Calculated properties

r2SCAN gives Mn substituting for Pt (site 3 of 3) in Pt5Pd2Zn [Pbam] (5% Mn) a lattice constant a of 5.518 Å, a lattice constant b of 11.05 Å, a lattice constant c of 3.915 Å, a mean distance from the doped site to its 12 nearest neighbours of 2.756 Å and a change in volume per atom of -0.134 %.
r2SCAN+rVV10 predicts that a W(Sr) center in antiferrodistortive STO (sublattice concentration 1/8) has a substitution energy of 9.17 eV.
PBEsol predicts that a (010)-oriented surface of Sr₂CaIn₂As₄ [C2/m, No. 12] (8.5 Å slab) has an ionization energy of 3.68 eV.
r2SCAN+rVV10 predicts that BaOsCoO6 [P312] has a mean electron mass of 1.59 m_e.
HSE06+D3(BJ) predicts that a P(S) center (site 2 of 2) in HfSn₄S₂Se₈ [P3m1, No. 156] (doped with 12.5% phosphorus) (remark: doubtful) has a computed widest gap near the Fermi level of 0.320 eV.
r2SCAN gives a neutral V(Ga) center in Ru₂GaP [P4/mmm, No. 123] (32-site supercell) (remark: doubtful: the average over energy may be far from the value at the Fermi level itself, and can even change the other way) a density of states within about 0.4 eV of the Fermi level of 0.325 states/eV per atom.
LDA+U gives a neutral V(U) center in Li₃UO₄ [I4/mmm, No. 139] (40-site supercell) a net spin moment of the cell of 0.999 μB and a largest spin moment on one atom of 0.325 μB.
HSE06+D3 gives a two-dimensional structure of β-arsenic tritelluride (2 layers thick) an electron affinity of 4.23 eV.
r2SCAN gives a (110)-oriented surface of TiCo₂Al₂ [I4mm, No. 107] (11.9 Å slab) a surface energy of 2.12 J/m2.
HSEsol predicts that a (100) film of CsAgBr2 (about 10 Å thick) has a computed smallest direct gap of 3.693 eV.
PBEsol predicts that a Sn(Si) center in CaLaGaSi [Amm2, No. 38] (sublattice concentration 1/7) has a substitution energy of -0.04 eV.
HSE06 gives Hg₂Zn₅S₆Se [P1, No. 1] a computed widest gap near the Fermi level of 1.777 eV and a computed gap between filled and empty levels of 1.777 eV.
r2SCAN gives a (100)-oriented surface of MgIrGe [P4/nmm, No. 129] (6.1 Å slab) a work function of 4.38 eV.
LDA predicts that a neutral Pt(Nb) center (8-fold site) in Nb₅Pt₃O [P6₃/mcm, No. 193] (36-site supercell) has a density of states within about 0.4 eV of the Fermi level of 0.680 states/eV per atom.
rev-vdW-DF2 gives InAlS₂Se [Cmc2₁, No. 36] a hole mass (harmonic mean over directions) of 0.805 m_e.
LDA predicts that a Bi(Ge) center (next to 2 Ge and 2 Sn) in ordered Sn₀.₅Ge₀.₅ [Cm, No. 8] (sublattice concentration 1/18) has a density of states within about 0.4 eV of the Fermi level of 0.144 states/eV per atom.
TASK predicts that Y₃Sc₅N₈ [Pm, No. 6] has a computed widest gap near the Fermi level of 0.846 eV and a computed gap between filled and empty levels of 0.846 eV.
BLYP predicts that Hf₂RuAu₆ [C2/m, No. 12] (remark: doubtful: it includes the strain energy of another functional's geometry) has an energy of formation of -0.33 eV/atom.
MS-B86bl gives Hf8CN5 [Cm] a density of states within about 0.4 eV of the Fermi level of 0.458 states/eV per atom.
DD-r2SCANH gives MgAlInSnO₆ [R3, No. 146] a computed band gap of 5.47 eV.
MACE-MPA-0 (machine-learned potential) predicts that Nb substituting for Ta (next to 12 Co, 3 Ta and 1 W) in Ta2WMoCo8 [P3m1] (1 in 6) has a substitution energy of 0.16 eV.
WC predicts that a (110) film of Hf5In3 (about 11 Å thick ({100} on the underlying cubic axes)) has a work function of 3.68 eV.
r2SCAN gives Br substituting for O in GeO [Pca21] (1 in 16) a net spin moment of the cell of 1 μB and a largest spin moment on one atom of 0.246 μB.
DD-PBE0 gives a Co(In) center in zinc-blende indium phosphide [F4̄3m, No. 216] (sublattice concentration 1/16) (remark: doubtful) a computed widest gap near the Fermi level of 0.647 eV and a net spin moment of the cell of 2 μB. Measurements on undoped InP (zinc blende, F-43m) find a band gap of 1.34 eV (300 K).